Calculated properties

formula; space group; system; theory; remark; result; expt.
ordered Ta₀.₅Nb₀.₅W₃; #123; -; MACE-MPA-0 (machine-learned potential); -; cell volume per atom 17 Å^3/atom; -
MgTi₂Mo; #123; -; HSE06; -; calculated E_g 0.0 eV; -
Ba2MoCuN; P4/mmm; -; MACE-MPA-0 (machine-learned potential); -; "G_Hill 24.89 GPa; E_Hill 63.00 GPa; elastic constant C11 65.09 GPa; elastic constant C12 10.53 GPa; elastic constant C13 22.32 GPa; elastic constant C33 234.7 GPa"; -
ScIn3O4Cl2Br2; Fmm2; -; rVV10; -; E_f -1.9 eV per atom; -
MgHgZn2S4; I-42m; -; HSE06; -; calculated E_g 2.7 eV; -
MgZn4Se2Te3; R3m; +1% uniaxial strain along [1-100]; HSE06; without LO-TO splitting; highest-frequency Γ mode without LO–TO splitting 300 1/cm; -
TiCo₄Ga; #216; -; PBEsol; without LO-TO splitting; highest-frequency Γ mode without LO–TO splitting 417 1/cm; -
CuAu-I ordered In₀.₅Ga₀.₅As; -; uniaxial ε_[001] = +3%, ε_⊥ = 0; LDA; -; calculated E_g 0.0 eV; In0.5Ga0.5As (alloy, F-43m): band gap = 0.72 eV (polycrystal, 300 K, direct, n = 5e16 to 2.5e18 cm-3, photoconductivity)